First-principles data

Task: estimate the DFT-r2SCAN result for SrCuF4 in Cmc21.
Answer: single-crystal elastic constant C11 151 GPa, single-crystal elastic constant C12 66.2 GPa, single-crystal elastic constant C13 67.2 GPa, single-crystal elastic constant C22 92.6 GPa, single-crystal elastic constant C23 51.0 GPa and single-crystal elastic constant C33 84.5 GPa

Task: estimate the DFT-r2SCAN result for AlCuTi in #74.
Answer: single-crystal elastic constant C11 271 GPa, single-crystal elastic constant C12 57.8 GPa, single-crystal elastic constant C13 78.5 GPa, single-crystal elastic constant C22 262 GPa, single-crystal elastic constant C23 74.8 GPa and single-crystal elastic constant C33 250 GPa

Q: What does r²SCAN+rVV10 give for diphosphorus triselenide in #14?
A: The single-crystal elastic constant C46 is 1.7 GPa.

Q: What does DFT-r2SCAN give for Rh3EuB2 in #191?
A: The single-crystal elastic constant C11 is 350 GPa, the single-crystal elastic constant C12 is 136 GPa, the single-crystal elastic constant C13 is 128 GPa, the single-crystal elastic constant C33 is 378 GPa and the single-crystal elastic constant C44 is 101 GPa.

Task: estimate the r²SCAN+U result for VGa4O8 in #12.
Answer: single-crystal elastic constant C44 71.6 GPa, single-crystal elastic constant C55 67.4 GPa, single-crystal elastic constant C66 101 GPa, single-crystal elastic constant C15 -30.6 GPa, single-crystal elastic constant C25 -21.0 GPa and single-crystal elastic constant C35 -15.9 GPa

Task: estimate the DFT-r2SCAN result for Sn5La4Si2 in #10.
Answer: single-crystal elastic constant C46 5.7 GPa

Task: estimate the DFT-r2SCAN result for YTa6Sn6 in P6/mmm.
Answer: single-crystal elastic constant C11 275 GPa, single-crystal elastic constant C12 89.2 GPa, single-crystal elastic constant C13 64.4 GPa, single-crystal elastic constant C33 260 GPa and single-crystal elastic constant C44 79.7 GPa

Q: What does DFT-r2SCAN give for Ba8Ag2Zn in C2/m?
A: The single-crystal elastic constant C46 is 1.5 GPa.

Q: What does DFT-r2SCAN give for Ba3Sc2O6 in I4/mmm?
A: The single-crystal elastic constant C11 is 158 GPa, the single-crystal elastic constant C12 is 96.9 GPa, the single-crystal elastic constant C13 is 61.4 GPa, the single-crystal elastic constant C33 is 165 GPa, the single-crystal elastic constant C44 is 43.2 GPa and the single-crystal elastic constant C66 is 82.5 GPa.

Q: What does DFT-r2SCAN give for Cu2V2O7 in C2/m?
A: The single-crystal elastic constant C44 is 62.7 GPa, the single-crystal elastic constant C55 is 37.1 GPa, the single-crystal elastic constant C66 is 15.0 GPa, the single-crystal elastic constant C15 is 9.3 GPa, the single-crystal elastic constant C25 is 27.8 GPa and the single-crystal elastic constant C35 is 47.4 GPa.

Task: estimate the DFT-r2SCAN result for Au2MoTi2 in #65 (remark: elastically unstable).
Answer: single-crystal elastic constant C44 -41.9 GPa, single-crystal elastic constant C55 41.8 GPa and single-crystal elastic constant C66 42.2 GPa

Task: estimate the DFT-r2SCAN result for Ti4SnO10 in P-1.
Answer: single-crystal elastic constant C11 257 GPa, single-crystal elastic constant C12 151 GPa, single-crystal elastic constant C13 146 GPa, single-crystal elastic constant C22 308 GPa, single-crystal elastic constant C23 123 GPa and single-crystal elastic constant C33 406 GPa